First-principles data

When a surface Ti atom (bonded to 5 O, and to Br of the adsorbate; 1.6 Å below the adsorbate-free surface's top heavy atom; one of 4 alike) beside intact adsorbed HfBr4 on hydroxyl-covered anatase TiO2(001) with a terminal OH density of 4.7 × 10¹⁴ cm⁻² (surface concentration Γ = 0.78 nm⁻²) is calculated with r2SCAN on r2SCAN+rVV10 geometries (remark: the real surface's full reconstruction is left out; less sure, as electrons probably drifted into a level that the hole pulls down), the Bader charge on Ti in the core-hole state, including the charge of the hole is 2.03 e.

When a surface Ti atom (bonded to 5 N, and to F of the adsorbate; level with the adsorbate-free surface's top heavy atom; one of 4 alike) beside the adsorbed product of the step WF6 → WF5* + F* on bare TiN(100) (coverage 0.86 per nm²) is calculated with r2SCAN on r2SCAN+rVV10 geometries (remark: the program warned about the relaxation's electronic state; the product may have lower forms), the Bader effective charge of titanium in the ground state is 1.89 e, the Bader charge on Ti in the core-hole state, including the charge of the hole is 1.51 e, the spin magnetic moment localised on the titanium site in the ground state (GS) is -0.05 Bohr magnetons and the Ti local spin moment in the core-ionized state is -0.20 Bohr magnetons.

When a Ti atom (bonded to 2 C at 2.02 Å, 1 O at 2.05 Å and 2 Al at 2.83 to 2.91 Å; bonded to the added O; 2.2 Å into the electrode from the electrode's other outer plane) at interstitial O (4.1 Å into the electrode from the electrode's outer plane) in a stack of monoclinic HfO2(001) between Ti3AlC(001) electrodes is calculated with r2SCAN (remark: one small model of the interface; the stack's own moments are left out), the Bader atomic charge Q_B(Ti) in the electronic ground state is 1.37 e.

We ran r2SCAN on Ti migration by the vacancy mechanism in Ru2Al3 (space group I4/mmm) (on Ru's site, paired with a vacancy of Ru) (remark: a structure wasn't relaxed in its final electronic state) and found that its Bader charge on Ti in the most stable configuration is 1.11 e, its μ(Ti) in the lowest-energy state is 0 Bohr magnetons, its relaxation volume in the lowest-energy state is 4.2 Å3, its nearest titanium-ruthenium separation in the lowest-energy state is 2.48 Å and its nearest titanium-aluminum separation in the lowest-energy state is 2.68 Å.

When a complex of substitutional zinc on the aluminum site and substitutional titanium on the aluminum site in wurtzite AlN (space group P63mc) (charge 0, atom: Ti with 4 N at 1.87 to 1.94 Å, part of the defect) is calculated with r2SCAN, the ground-state partial charge on titanium from Bader analysis is 2.00 e.